DFT results

formula, space group, system, theory, remark, formation energy E_f [eV]
titanium tungsten tantalum carbide Ti2WTa2C5, R3m, "neutral vacant carbon site (next to 3 Ta and 3 W), 40-atom cell, from the pure elements", HSE06 hybrid DFT, doubtful: it includes the strain energy of another functional's geometry, -0.45
Y-Ga-Al compound Y8GaAl2, P-1, "neutral vacant aluminum site, 33-atom cell, from the pure elements", r2SCAN+D3(BJ)-ATM, -, 2.00
CaAgZn4, F-43m, "neutral Ca-on-Ag antisite, 24-atom cell, from the pure elements", LDA+SOC, doubtful, -0.42
Ru-Cu-Co-Al compound RuCuCo2Al4, I4/mmm, "neutral vacant ruthenium site, 32-atom cell, from the pure elements", r2SCAN+SOC, -, 1.55
TaMo3SSe7, P3m1, "neutral sulfur interstitial, 36-atom cell, from the pure elements", rev-vdW-DF2, -, 1.34
Sr-Zn-Ga-Sn compound Sr2Zn4GaSn3, P-4m2, "neutral vacant zinc site (site 3 of 3), 30-atom cell, from the pure elements", r2SCAN meta-GGA, doubtful: it includes the strain energy of another functional's geometry, 0.61
strontium nickel germanide SrNiGe3, I4mm, "neutral vacant strontium site, 25-atom cell, from the pure elements", r2SCAN meta-GGA, -, 3.27
titanium vanadium oxide Ti4VO8, C2/m, "neutral vacant titanium site (site 3 of 3), 26-atom cell, from the pure elements", GAM, doubtful: it includes the strain energy of another functional's geometry, 1.85
Sc3P, Pnma, "neutral Sc vacancy (14-fold site), 32-atom cell, Sc-rich", HSE06 hybrid DFT, doubtful: it includes the strain energy of another functional's geometry, 2.90
SrMgGaGe2, I-4m2, "neutral Ge vacancy, 25-atom cell, from the pure elements", r2SCAN+rVV10, -, 0.33
ordered Hf0.5Zr0.5Cr2, F-43m, "neutral vacant hafnium site, 24-atom cell, from the pure elements", r2SCAN meta-GGA, -, 5.54
V-Zn-Ga compound VZn2Ga, P4/mmm, "neutral vanadium on the zinc site, 32-atom cell, from the pure elements", HSE06 hybrid DFT, doubtful: it includes the strain energy of another functional's geometry, 0.19
La-Co-In compound LaCoIn5, P4/mmm, "neutral indium on the cobalt site, 28-atom cell, from the pure elements", DFT-LDA, doubtful: it includes the strain energy of another functional's geometry, 0.39
La-Pd-In compound LaPd6In, P4/mmm, "neutral vacant palladium site (next to 2 In, 2 La and 8 Pd), 32-atom cell, from the pure elements", PET-OMat-S (machine-learned potential), -, 1.05
In3NPSb, Cm, "neutral antimony on the phosphorus site (site 2 of 2), 36-atom cell, from the pure elements", HSE06 hybrid DFT, doubtful: it includes the strain energy of another functional's geometry, 0.85
InGa7P5As3, Pm, "neutral As-on-P antisite (site 3 of 5), 32-atom cell, from the pure elements", r2SCAN meta-GGA, -, 0.10
Pt-Pd-Cu compound Pt8PdCu2, P-1, "neutral vacant copper site, 33-atom cell, from the pure elements", PET-OMAD-S (machine-learned potential), -, 1.40
WMoRh2Co4, Amm2, "neutral Co-on-W antisite, 32-atom cell, from the pure elements", r2SCAN meta-GGA, -, 0.68
Sc-Pd-Ga compound Sc2Pd2Ga, Immm, "neutral vacant palladium site, 30-atom cell, from the pure elements", HSE06 hybrid DFT, doubtful: it includes the strain energy of another functional's geometry, 2.48
Y-Cu-Al compound Y3Cu9Al2, C2/m, "neutral vacant yttrium site (18-fold site), 28-atom cell, from the pure elements", rMS-RPBEl, doubtful: it includes the strain energy of another functional's geometry, 3.61
In4Al4P5Sb3, Pm, "neutral phosphorus on the antimony site (next to 1 Al and 3 In), 64-atom cell, from the pure elements", mBEEF, doubtful: it includes the strain energy of another functional's geometry, -0.61
Hf3TiC2N2, C2/m, "neutral vacant hafnium site (site 4 of 4), 48-atom cell, from the pure elements", GGA-PBEsol, -, 2.70
ordered Mg0.625Cd0.375S, P-4, "neutral cadmium on the magnesium site (site 4 of 4), 32-atom cell, from the pure elements", SCAN, doubtful: it includes the strain energy of another functional's geometry, 1.79
niobium tungsten vanadium sulfide NbWV2S8, Pmm2, "neutral vacant sulfur site (next to 2 Nb and 1 V), 24-atom cell, from the pure elements", HSE06+D3(BJ), doubtful: it includes the strain energy of another functional's geometry, 3.15
Zr-Ag-In compound Zr6AgIn, Pm-3, "neutral vacant zirconium site, 32-atom cell, from the pure elements", HSE06 hybrid DFT, doubtful: it includes the strain energy of another functional's geometry, 2.52
thallium gold sulfide Tl2Au4S3, Pmmn, "neutral hydrogen interstitial defect, 36-atom cell, from the pure elements", r2SCAN+rVV10, -, 1.53
Hf6SiBi2, P31m, "neutral vacant bismuth site, 27-atom cell, from the pure elements", PET-MAD-S 1.6 (machine-learned potential), -, 3.05
magnesium lanthanum palladium arsenide MgLa2Pd3As4, P-4m2, "neutral vacant palladium site (4-fold site), 40-atom cell, from the pure elements", r2SCAN meta-GGA, -, 1.15
Na-Mn-Bi compound NaMnBi, P4/nmm, "neutral hydrogen interstitial defect, 24-atom cell, from the pure elements", mBEEF, doubtful: it includes the strain energy of another functional's geometry, 0.94
titanium tin platinum sulfide TiSnPt2S8, P3m1, "neutral tin interstitial, 36-atom cell, from the pure elements", rVV10, -, 0.35
CdZn2STe2, I-4m2, "neutral vacant tellurium site, 30-atom cell, from the pure elements", r2SCAN meta-GGA, -, 2.23
Ba2SrV2O8, R-3m, "neutral Sr interstitial, 26-atom cell, from the pure elements", TPSS, doubtful: it includes the strain energy of another functional's geometry, 4.97